r2SCAN + SOC gives AuBr$_7$Fr$_2$ (space group I4/mmm) a VB spin splitting of 0.00 meV, a valence-band spin-splitting coefficient α of 0.00 eV Å, a spin splitting of the conduction band of 0.00 meV and a spin-splitting coefficient α$_{CB}$ of 0.00 eV Å. r²SCAN gives Ni$_7$Rh$_2$Y$_3$ (space group R$\bar{3}$m) a mean Bader atomic volume of yttrium of 14.4 Å^3, a mean Bader atomic volume of nickel of 14.4 Å^3 and a mean Bader atomic volume of rhodium of 17.1 Å^3. r²SCAN gives PdSi$_2$ (space group Cmce) a smallest silicon–silicon separation d$_{min}$ of 2.40 angstrom and a shortest Pd–Si distance of 2.47 angstrom. r²SCAN gives OSnTi$_3$ (space group Cmcm) a titanium 3d occupation number per atom of 2.9, a centre of gravity of the occupied Ti 3d states with respect to the Fermi energy of -1.89 eV, a tin 5s occupation number per atom of 1.3, a centre of gravity of the occupied Sn 5s states with respect to the Fermi energy of -8.55 eV, a tin 5p occupation number per atom of 3.1 and a centre of gravity of the occupied Sn 5p states with respect to the Fermi energy of -3.46 eV. r²SCAN gives CoPb$_3$Zr$_5$ (space group P6$_3$/mcm) an electric field gradient (EFG) V$_{zz}$ at cobalt nuclei of -1.44 ×10²¹ V/m², an EFG asymmetry parameter η at the Co site of 0.00, a size of the Co NMR quadrupolar coupling C$_Q$ of 14.6 MHz, a highest pure quadrupole resonance frequency of cobalt of 3.13 MHz, an electric field gradient (EFG) V$_{zz}$ at lead nuclei of -26.4 ×10²¹ V/m² and an EFG asymmetry parameter η at the Pb site of 0.72. r²SCAN gives Co$_{15}$Mn$_2$Y$_2$ (space group R$\bar{3}$m) a bare plasma frequency ω$_{pl}$ of 3.58 eV, a v$_F$,rms of 3.47 ×10⁵ m/s, an electrical resistivity times electron MFP of 18.3 ×10⁻¹⁶ Ω m², a smallest intraband plasma frequency of 3.55 eV, a largest intraband plasma frequency of 3.60 eV and a ρλ product along the best axis of 18.1 ×10⁻¹⁶ Ω m². r²SCAN gives Nb$_2$Ni$_3$S$_8$ (space group Pbam) a ΔE(VB1–VB2) of 0.00 eV. r²SCAN predicts that CMg$_2$ScSn (space group P4/mmm) has a Sc 3d partial density of states at the Fermi level per eV per Sc atom of 0.42, a Sn 5s partial density of states at the Fermi level per eV per Sn atom of 0.014, a Sn 5p partial density of states at the Fermi level per eV per Sn atom of 1.00 and a C 2p partial density of states at the Fermi level per eV per C atom of 0.70. r2SCAN+rVV10 shifted to the HSE06 gap gives ClSSrTl (space group R3m) a refractive index for 589 nm light polarised normal to the c axis of 2.24 and a n$_c$(589 nm) of 2.22. r²SCAN predicts that AgLa$_2$Pd$_4$Si$_3$ (space group P$\bar{4}$m2) has an elastic shear modulus of 28.4 GPa, a modulus of elasticity in tension of 79.2 GPa, a Poisson's ratio of 0.39, a mass density of 7.81 g/cm^3, a hydrostatic bulk modulus of 122 GPa and a universal anisotropy index A^U of 0.94. r²SCAN gives SrIn7 (space group Fm-3m) a DOS at the Fermi level of 0.53 per eV per atom. HSE06 gives AgPd4O8 (space group R-3m) a largest sphere-integrated Pd moment magnitude of 0.64 μ_B and a largest sphere-integrated O moment magnitude of 0.11 μ_B. HSE06 predicts that GdNa$_2$O$_4$Y (space group I$\bar{4}$m2) has a calculated band gap E$_g$ of 5.7 eV. r²SCAN gives CaIn$_6$Sc (space group P4/mmm) (remark: metallic, and in good metals electrons carry most of the heat) a Pugh ratio (K/G) of 2.02, a longitudinal sound velocity of 3.58 km s⁻¹, a shear sound velocity of 1.96 km s⁻¹, a Debye sound velocity v$_D$ of 2.18 km s⁻¹, a Debye temperature of 225 K and a minimum lattice thermal conductivity κ$_{min}$ of 0.50 W m-1 K-1. r2SCAN+rVV10 predicts that Cs2InSn2Br7 (space group I4/mmm) has a cesium 5p occupation number per atom of 6.0, a barycentre of the filled part of the Cs 5p band referenced to the valence band edge E$_v$ of -9.07 eV, an indium 5s occupation number per atom of 2.0, a barycentre of the filled part of the In 5s band referenced to the valence band edge E$_v$ of -4.60 eV, an indium 5p occupation number per atom of 0.5 and a tin 5s occupation number per atom of 1.9. r²SCAN gives AuC$_2$Ta$_3$ (space group P6$_3$/mmc) (remark: metallic, and in good metals electrons carry most of the heat) a Pugh ratio (K/G) of 2.21, a longitudinal sound velocity of 5.11 km s⁻¹, a shear sound velocity of 2.72 km s⁻¹, a Debye sound velocity v$_D$ of 3.03 km s⁻¹, a Debye temperature of 378 K and a minimum lattice thermal conductivity κ$_{min}$ of 1.0 W m-1 K-1.